Simulation summary

Calculations on PbPd$_{2}$Lu$_{2}$ (P4/mbm, tetragonal) with r2SCAN yield a density of electronic states g(E) within roughly 0.2 eV on either side of the Fermi level of 0.484 states/eV per atom.

Calculations on WC-type molybdenum mononitride(11-20) surface (P-6m2, hexagonal) (4.3-Å-thick slab) with LDA yield a density of electronic states g(E) within roughly 0.2 eV on either side of the Fermi level of 0.752 states/eV per atom.

With PBEsol, we obtain for a (001) slab of tantalum metal (~13 Å thick) a density of electronic states g(E) within roughly 0.2 eV on either side of the Fermi level of 0.962 states/eV per atom.

Calculations on WSiC$_{2}$(11-20) surface (P3m1, trigonal) (9.3-Å-thick slab) with PBEsol yield a density of electronic states g(E) within roughly 0.2 eV on either side of the Fermi level of 0.347 states/eV per atom.

With PBEsol, we obtain for the (10-10) surface of CoAg (R-3m) (4.6 Å film) a density of electronic states g(E) within roughly 0.2 eV on either side of the Fermi level of 1.411 states/eV per atom, a spin polarization near E$_{F}$ of -80.04 % and a largest local spin magnetic moment μ$_{spin}$ of 1.880 Bohr magnetons.

Calculations on the (001) surface of Cu5Al (P2/m) (12.6 Å film) with PBE yield a density of electronic states g(E) within roughly 0.2 eV on either side of the Fermi level of 0.313 states/eV per atom.

With PBEsol, we obtain for IrRuSi$_{4}$(11-20) surface (R-3m, rhombohedral) (3.8-Å-thick slab) a density of electronic states g(E) within roughly 0.2 eV on either side of the Fermi level of 0.422 states/eV per atom.

Calculations on the (010) surface of Pd3P (Pnma) (7.4 Å film) with PW91 yield a density of electronic states g(E) within roughly 0.2 eV on either side of the Fermi level of 0.368 states/eV per atom.

Calculations on W$_{2}$Ta(001) surface (Fmmm, orthorhombic) (20.3-Å-thick slab) with r2SCAN yield a density of electronic states g(E) within roughly 0.2 eV on either side of the Fermi level of 0.518 states/eV per atom.

With PBEsol, we obtain for a (100) film of TiZr (about 8 Å thick ({11-20} on the underlying hexagonal axes), with Ga for the outermost Ti) a density of electronic states g(E) within roughly 0.2 eV on either side of the Fermi level of 1.476 states/eV per atom, a spin polarization near E$_{F}$ of -2.21 % and a largest local spin magnetic moment μ$_{spin}$ of 0.186 Bohr magnetons.

Calculations on a (11-20) slab of Al$_{3}$NiPt (~8 Å thick) with PBEsol yield a density of electronic states g(E) within roughly 0.2 eV on either side of the Fermi level of 0.348 states/eV per atom.

Calculations on RhGe (Pnma) with PBE yield a density of electronic states g(E) within roughly 0.2 eV on either side of the Fermi level of 0.438 states/eV per atom.